Simulation summary

When AlH(CH3)(ads) on θ-CuAl2(001) (Al-term., 6.8 CH3/nm² preadsorbed) (1.46 nm² surface supercell) is calculated with RPBE//rev-vdW-DF2 (remark: the same calculation in rev-vdW-DF2 missed its lab check on clean surfaces; the surface itself rearranges; the layer rearranges into a higher form than its reference, and a lower one may exist), the energy of formation from Al(s) and CH4(g) is 1.30 eV and the change in adsorption energy relative to the clean surface (positive = weaker binding) is 1.07 eV.

When the gas-phase reaction Hf(CH3O)(MeCp)2(CH3) + HOSiH2OSiH2OH → Hf(OSiH2OSiH2OH)(CH3O)(MeCp)2 + CH4 (second reactant: a molecular model of a pair of neighbouring silanols; surface modeled: silica) is calculated with transition-state theory with Eckart tunneling on PBE0-D3(BJ)//ωB97X-D3(BJ) (remark: not checked against measurements; a proton relay through the neighboring OH wasn't searched, and can be far lower), the log10 of the high-pressure-limit rate constant (cm³ molecule⁻¹ s⁻¹) at 100 °C is -19.1, the log10 of the high-pressure-limit rate constant (cm³ molecule⁻¹ s⁻¹) at 200 °C is -19.0, the log10 of the high-pressure-limit rate constant (cm³ molecule⁻¹ s⁻¹) at 300 °C is -18.9 and the log10 of the high-pressure-limit rate constant (cm³ molecule⁻¹ s⁻¹) at 400 °C is -18.7.

When polar orthorhombic (Pca21) ZrO2 with Sb on 12.5% of the cation sites and compensating vacancies on 3.12% of the O sites (cell and ions relaxed to zero stress, single Zr28Sb4O62 SQS cell, single-domain state, 1 along the long axis, 3 along P measured from the fluorite phase) is calculated with r²SCAN (remark: not checked against measurements; functionals disagree widely), the piezoelectric constant e33 is -6.41 C/m².

When a Ga atom (neighbours O at 1.89, 1.93, 1.98 and 2.18 Å; nearest metal Ga at 2.68 Å; 5.16 Å from the defect) with the most spin in its sphere at an O vacancy holding one H (charge 0; as H on metal; the missing O was bonded to 2 Ga; nearest metals Ga at 1.8 Å, Ga at 2.5 Å, Zn at 2.7 Å, Ga at 2.8 Å and Zn at 3.0 Å) in amorphous In-Ga-Zn oxide (In:Ga:Zn = 1:4:1) is calculated with LAK on r2SCAN geometries (remark: a learned potential made the glass; this form is never the stable one in HSE06), the s-like net spin within the atom's PAW radius is 0.143 electrons, the np↑ − np↓ within the atomic PAW sphere is 0.097 electrons and the d contribution to the atomic spin moment inside the PAW sphere is 0.003 electrons.

We ran RPBE on hexagonal zinc oxide (space group P6_3mc) (wurtzite phase, under pure shear stress on the (0001) plane in the [2-1-10] direction) (remark: the same calculation in r2SCAN missed its lab check) and found that its theoretical strength in shear τth (first local maximum of the Cauchy stress) is 7.25 GPa.

When a Ti vacancy (V_Ti) in anatase titanium dioxide (q = -1, S = 1/2, approximate Cs symmetry) is calculated with r2SCAN on HSE06 geometries (remark: this charge is never the stable one; the state is in doubt), the net unpaired spin on all oxygen atoms combined is 1.02 electrons and the net unpaired spin on all titanium atoms combined is -0.02 electrons.

When the gas-phase reaction Cd(OtBu)2 → Cd(OtBu) + OtBu is calculated with PBE0-D3(BJ) (remark: not checked against measurements), the bond dissociation enthalpy at 298 K is 273.3 kJ/mol and the reaction entropy ΔSr (298 K, 1 bar) is 184 J/(mol K).

We ran RPBE-D3//r2SCAN+rVV10 on N2 adsorbed on an isolated graphene sheet (intact molecule, surface coverage 0.77 nm^-2) and found that its adsorption energy (negative if bound) is -0.12 eV.

We ran LDA on wurtzite-type Al0.83Sc0.17N with gallium substituted on 8.33% of the cation sites (zero stress, single Al36Sc8Ga4N48 SQS, homogeneous polarization switching via the nonpolar h-BN-like phase) (remark: the same calculation in r2SCAN+rVV10 missed its lab check; real films switch at far lower fields) and found that its Ec,int from the path's maximum slope, forward direction is 19.4 MV/cm and its intrinsic Ec from the steepest slope of the path (backward) is 19.2 MV/cm.

We ran PBEsol on Sb-doped, O-deficient tetragonal HfO2 (P42/nmc) with Sb on 18.8% of cation sites and compensating vacancies on 4.69% of O sites (unstressed, disorder represented by a single Hf26Sb6O61 quasirandom cell) (remark: not checked against measurements; the tetragonal cell is distorted, and is tetragonal only on average) and found that its theoretical band gap Eg (counting any defect levels) is 3.10 eV.

When OH-terminated a-SiO2 with 4.1 HF/nm² adsorbed (rearranged structure) (surface unit cell of 1.45 nm²) is calculated with r2SCAN+rVV10 (remark: a rebuilt layer, which a real surface needn't reach; one patch of a glass that a learned potential made), the vacuum-level shift ΔE_vac from the unmodified surface, with the slab-interior potential as reference is 0.25 eV.

When a W dopant on a Si site (W_Si) in beta-silicon carbide is calculated with DD-RSH-CAM, the emission linewidth at 300 K for electron capture by the +2 charge state is 0.46 eV.

When the ligand redistribution RhCl(CO)2(g) + AlH(CH3)2(g) → RhH(CO)2(g) + Al(CH3)2Cl(g) is calculated with CCSD(T)//ωB97X-D3(BJ) (remark: not checked against measurements), the enthalpy of reaction at 298 K is -88.6 kJ/mol.

We ran r2SCAN+rVV10//rev-vdW-DF2 on surface-bound SiF3I on PtSi (011) in the b < a < c axis setting, Si-terminated (remark: the same calculation in rev-vdW-DF2 missed its lab check on binding energies) and found that its ΔG of adsorption at 200 °C and a pressure of 10 Pa, harmonic adsorbate model is 0.82 eV, its ΔG of adsorption at 300 °C and a pressure of 10 Pa, harmonic adsorbate model is 1.06 eV and its ΔG of adsorption at 400 °C and a pressure of 10 Pa, harmonic adsorbate model is 1.30 eV.

We ran HSE06 (partly with r2SCAN force constants) + T-matrix and Boltzmann transport on Be at a substitutional site (Be_Ge) in germanium (charge state -2, free-carrier scattering neglected, defect concentration 1 × 10²⁰ cm⁻³) (remark: the same calculation in r2SCAN missed its lab check on dopants that give free carriers; from a small supercell, whose images affect the defect strongly) and found that its average inverse relaxation time for phonon-defect scattering at 0.5 THz (mass term only) is 0.0078 ns⁻¹, its average inverse relaxation time for phonon-defect scattering at 1 THz (mass term only) is 0.13 ns⁻¹, its average inverse relaxation time for phonon-defect scattering at 1.5 THz (mass term only) is 0.70 ns⁻¹, its average inverse relaxation time for phonon-defect scattering at 2 THz (mass term only) is 3.9 ns⁻¹, its average inverse relaxation time for phonon-defect scattering at 3 THz (mass term only) is 28 ns⁻¹ and its average inverse relaxation time for phonon-defect scattering at 4 THz (mass term only) is 53 ns⁻¹.

We ran r2SCAN+rVV10 on tetragonal (P42/nmc) Hf0.5Zr0.5O2 with Gd on 18.8% of the cation sites and compensating vacancies on 4.69% of the O sites (stress-free, one quasi-random Hf13Zr13Gd6O61 cell) (remark: the tetragonal cell is distorted, and is tetragonal only on average; nearer to cubic than to tetragonal) and found that its effective coordination number of oxygen is 3.5 and its average bond length of O is 2.171 angstrom.

We ran HSE06 on an adatom of Cr on free-standing monolayer 2H-MoS2 (remark: not checked against measurements) and found that its binding energy of the free neutral atom to the sheet (positive if bound) is 0.79 eV.

We ran r2SCAN+rVV10 on a surface O atom (bonded to 2 H and Hf; donating 2 H bonds to O; 0.1 Å above the adsorbate-free surface's top heavy atom) beside reacted acetylacetone (enol) (split into C5H7O2 (on Hf) and H (on O)) on HfO2(-111) (monoclinic, hydroxylated, 2.3 terminal OH nm⁻² + 2.3 bridging OH nm⁻²) (adsorption density 0.76 nm⁻²) (remark: other products may be lower) and found that its length of the O–H bond is 0.99 angstrom, its length of the O–Hf bond is 2.27 angstrom and its H···O length of the shortest donated hydrogen bond is 1.72 angstrom.

We ran r2SCAN + SOC on orthorhombic HfPdSi (space group Pnma) (geometry optimized at the r²SCAN level, axis convention b < a < c) (remark: its Fermi surface is small, so slight doping could change this greatly) and found that its Sharvin conductance per unit area through the (001) plane is 0.0324 ×10¹⁵ S/m², its Sharvin conductance per unit area through the (100) plane is 0.0390 ×10¹⁵ S/m², its Sharvin conductance per unit area through the (010) plane is 0.0496 ×10¹⁵ S/m², its Sharvin conductance per unit area through the (110) plane is 0.0484 ×10¹⁵ S/m², its Sharvin conductance per unit area through the (101) plane is 0.0353 ×10¹⁵ S/m² and its Sharvin conductance per unit area through the (011) plane is 0.0470 ×10¹⁵ S/m².

When interstitial oxygen in amorphous indium gallium zinc oxide (In:Ga:Zn = 4:2:3) is calculated with HSE06 (relaxed in HSE06) (remark: a learned potential made the glass; not checked against measurements, and a related check on crystals missed), the standard deviation over sites of the effective correlation energy U is 0.48 eV.

We ran r²SCAN on an In atom (bonded to 5 O; to 4 O without the defect; 3.19 Å from the defect) at an O vacancy (charge 0; the missing O was bonded to 3 In; nearest metals In at 1.4 Å, In at 2.1 Å, In at 2.2 Å, In at 3.2 Å and In at 3.6 Å) in a-InGaZnO (In:Ga:Zn = 10:1:1) (remark: not checked against measurements; a learned potential made the glass; with the core hole its sign may differ) and found that its ΔEB(In 1s, initial state) with respect to the pristine-film In average is -0.23 eV and its defect-induced initial-state shift in the In 1s binding energy of the same atom is -0.15 eV.

When the reaction SiCl2(g) + Cl* → SiCl3* (insertion in a surface bond) at a surface Ge atom next to Si on Cl-passivated Si(001)-(2×1) (surface cell area 2.36 nm²) is calculated with r2SCAN+rVV10 (remark: not checked against measurements), the barrier height referenced to the adsorbed state is 0.20 eV, the relative energy of the transition state (zero = separated reactants) is -0.12 eV, the reverse barrier is 1.93 eV and the overall kinetic barrier (largest cumulative energy climb between any state and a later one) is 0.20 eV.

We ran r2SCAN+rVV10 on the reaction Al* + 3 F* + 2 pyridine(g) → Al vacancy + AlF3(py)2(g) (py = pyridine) at a top Al atom (originally bonded to 3 O and 3 F) on surface-fluorinated α-Al2O3(0001), 15.3 F nm⁻² (surface unit cell of 1.37 nm²) (remark: not checked against measurements) and found that its overall reaction energy per removed atom is 1.95 eV.

When the gas-phase reaction SiHMe(OEt)2 + H2O → SiHMe(OH)(OEt) + EtOH is calculated with transition-state theory on CCSD(T)//PBE0-D3(BJ) (remark: not checked against measurements; the barrier from the reactants' complex may be much higher), the lg(k′/s⁻¹) at 200 °C and 100 Pa coreactant partial pressure, pseudo-first-order is -9.3, the lg(k′/s⁻¹) at 300 °C and 100 Pa coreactant partial pressure, pseudo-first-order is -7.4 and the lg(k′/s⁻¹) at 400 °C and 100 Pa coreactant partial pressure, pseudo-first-order is -6.1.

When the etch step Cl2(g) → Cl (on a further Si) + Cl (on the site's own Si and its neighbour H), with the surface's Si-H (the named bond) parted (the first reaction of Cl2 near the Si-H end group's bond of (*Si)(*SiH)2SiH) on H-terminated Si(110) (one H per surface Si atom) (1.25 nm² supercell) is calculated with transition-state theory on RPBE//r2SCAN+rVV10 (remark: r2SCAN+rVV10 missed its lab check on barriers; a lower path may exist; another bond may react more easily), the log₁₀[r(1 Torr, 25 °C)/s⁻¹] for reaction from the gas phase (r per free site) is -8.6, the log₁₀[r(1 Torr, 250 °C)/s⁻¹] for reaction from the gas phase (r per free site) is -3.6 and the log₁₀[r(1 Torr, 600 °C)/s⁻¹] for reaction from the gas phase (r per free site) is -0.8.

When an isolated system of one neutral helium atom and one neutral nickel atom (lowest state found, E(AB) − E(A) − E(B)) is calculated with scalar-relativistic Hartree-Fock (remark: not checked against measurements), the E_int at R = 1.2 Å is 5.163 eV, the E_int at R = 1.3 Å is 3.723 eV, the E_int at R = 1.4 Å is 2.797 eV, the E_int at R = 1.5 Å is 2.177 eV, the E_int at R = 1.6 Å is 1.741 eV and the E_int at R = 1.8 Å is 1.163 eV.

When the gas-phase reaction Sb(OtBu)3 → Sb(OH)(OtBu)2 + Me2C=CH2 is calculated with ωB97M-V//PBE0-D3(BJ) (remark: not checked against measurements), the reaction enthalpy at 298 K is 60.7 kJ/mol, the ΔG_rxn at 298 K and 1 bar is 2 kJ/mol, the ΔG_rxn at 500 K and 1 bar is -40 kJ/mol and the ΔG_rxn at 700 K and 1 bar is -83 kJ/mol.

We ran r2SCAN-D4//ωB97X-D3(BJ) on the gas-phase dissociative electron attachment e⁻ + tBuSH → (CH3)2CSH⁻ + CH3 (parent molecule: tert-butanethiol) (remark: not checked against measurements) and found that its 0 K thermochemical threshold energy is 2.62 eV.

When a Pd dopant on a Ga site (Pd_Ga) in gallium arsenide is calculated with HSE06, the nearest-neighbor Pd-As distance (charge state +1) is 2.39 angstrom, the off-centre displacement of the Pd atom at charge +1 is 0.21 angstrom, the nearest-neighbor Pd-As distance (charge state 0) is 2.42 angstrom, the off-centre displacement of the Pd atom at charge 0 is 0.10 angstrom, the nearest-neighbor Pd-As distance (charge state -1) is 2.39 angstrom and the off-centre displacement of the Pd atom at charge -1 is 0.01 angstrom.

We ran RPBE on H-doped Σ9 (114)[1-10] symmetric tilt grain boundary of fcc Ir (areal solute density 1/1.25 nm⁻²) (remark: the same calculation in r2SCAN missed its lab check) and found that its segregation energy at the most stable site, relative to an interstitial site in bulk Ir (negative = favorable segregation) is -0.71 eV.

When *CH3CCH2 + *O → *CH3CCH + *OH on Mo(110) is calculated with r2SCAN+rVV10//rev-vdW-DF2 (remark: the same calculation in rev-vdW-DF2 missed its lab check; a lower path, on which other bonds change too, may exist), the activation barrier with respect to the separately adsorbed reactants is 1.35 eV.

We ran r2SCAN on r2SCAN+rVV10 geometries on a C atom (in C11H24N3Zr, which has no bond to the surface; bonded to 3 H and N; C-N 1.44 Å) of reacted ZrCp(NMe2)3 (turned into C11H24N3Zr (with H from the slab, with no bond to the surface)) on Ru(0001), with a full layer of H in fcc hollows (coverage 0.99 per nm²) (remark: other products may be lower) and found that its ground-state q_Bader(C) is 0.39 e.